Calculated properties

## (100) GeSiO₄ surface [No. 4], 4.4 Å film
PBE+D3(BJ) results
remark: doubtful: it includes the strain energy of another functional's geometry
surface energy: 0.57 J/m2

## (110) B1 potassium fluoride surface, 3.8 Å film
PBE+D3(BJ) results
remark: doubtful: it includes the strain energy of another functional's geometry
surface energy: 0.50 J/m2

## (112̄0) Tl₃Cl₂I surface [No. 187], 6.9 Å film
LDA results
remark: doubtful: it includes the strain energy of another functional's geometry
surface energy: 0.20 J/m2

## (100) SnSiO₄ surface [No. 113], 9.1 Å film
rigid-ion Morse (force field) results
surface energy: 1.50 J/m2

## (010) Zn₅SSe₃Te surface [No. 44], 6.0 Å film
PBE results
remark: doubtful: it includes the strain energy of another functional's geometry
surface energy: 0.40 J/m2

## (112̄0) rhombohedral aluminum carbide surface, 6.7 Å film
PBE+D3(BJ) results
remark: doubtful: it includes the strain energy of another functional's geometry
surface energy: 2.20 J/m2

## (100) Al₄N₃F₃ surface [No. 5], 8.1 Å film
PBEsol results
surface energy: 1.85 J/m2

## (010) TiW surface [No. 65], 9.1 Å film
PBEsol results
remark: doubtful: it includes the strain energy of another functional's geometry
surface energy: 2.83 J/m2

## (110) zinc telluride surface, 10.6 Å film
PET-OMat-S (machine-learned potential) results
surface energy: 0.24 J/m2
measured: surface energy 0.56 J/m² ((110) face, fracture energy, fracture experiments)

## (110) fct CoPt surface, 11.3 Å film
PBEsol results
surface energy: 2.59 J/m2

## (101̄0) Fe2P-type Pt₂Ge surface, 11.8 Å film
MACE-MPA-0 (machine-learned potential) results
surface energy: 1.22 J/m2

## (112̄0) TlSbPBr surface [No. 160], 7.9 Å film
PBE results
remark: doubtful: it includes the strain energy of another functional's geometry
surface energy: 0.05 J/m2

## (110) Sc₄InN₅ surface [No. 139], 4.5 Å film
PBE results
surface energy: 1.02 J/m2

## WMo [Cmmm], (010) surface, 6.7 Å film
PBEsol results
remark: doubtful: it includes the strain energy of another functional's geometry
surface energy: 3.57 J/m2

## (101̄0) HfZrC₂ surface [No. 166], 3.8 Å film
PBEsol results
surface energy: 3.02 J/m2

## (112̄0) CdZnSSe surface [No. 160], 12.0 Å film
PBEsol results
surface energy: 0.27 J/m2

## (101̄0) Pd₅Ni surface [No. 164], 7.2 Å film
PET-OMat-S (machine-learned potential) results
surface energy: 1.50 J/m2

## (101̄0) w-boron nitride surface, 13.2 Å film
PBEsol results
surface energy: 2.30 J/m2

## beta-Ge3N4 [P63/m], (0001) surface, 4.6 Å film
PW91 results
remark: doubtful: it includes the strain energy of another functional's geometry
surface energy: 1.95 J/m2

## Li2NbBiO6 [R-3], (11-20) surface, 5.2 Å film
PBEsol results
surface energy: 0.89 J/m2

## (010) Fe₅Co surface [No. 65], 6.0 Å film
MEAM (force field) results
surface energy: 2.31 J/m2

## (112̄0) B₂AsSb surface [No. 160], 8.9 Å film
r2SCAN results
remark: doubtful: it includes the strain energy of another functional's geometry
surface energy: 1.27 J/m2

## (112̄0) MgZn₄S₄Se surface [No. 160], 7.8 Å film
PET-MAD-S 1.6+D3(BJ) (machine-learned potential) results
surface energy: 0.61 J/m2

## (100) MgZnO₂ surface [No. 31], 8.2 Å film
PBEsol results
surface energy: 1.25 J/m2

## (110) MoGeSi surface [No. 107], 9.2 Å film
PBEsol results
surface energy: 2.17 J/m2

## (112̄0) Zn₅Se₄Te surface [No. 160], 8.0 Å film
SCAN results
remark: doubtful: it includes the strain energy of another functional's geometry
surface energy: 0.36 J/m2

## (010) Sb₄AsPS₄ surface [No. 8], 5.9 Å film
PET-MAD-S 1.6 (machine-learned potential) results
surface energy: 0.48 J/m2

## (100) Cd₂ZnS₃ surface [No. 5], 6.0 Å film
PET-OMat-S (machine-learned potential) results
surface energy: 0.38 J/m2

## (001) lithium iodide surface [No. 225], 8.9 Å film
LAK results
remark: doubtful: it includes the strain energy of another functional's geometry
surface energy: 0.10 J/m2

## (100) TiIrO₄ surface [No. 119], 7.7 Å film
SevenNet-0 (machine-learned potential) results
surface energy: 0.59 J/m2

## γ-TiCu [P4/nmm], (100) surface, 9.4 Å film
SevenNet-l3i5 (machine-learned potential) results
surface energy: 1.86 J/m2

## (0001) alpha-quartz silica surface [No. 154], 9.1 Å film
PBEsol results
surface energy: 2.38 J/m2
measured: SiO2 (quartz, P3121): mean surface energy 0.78 J/m² (powder)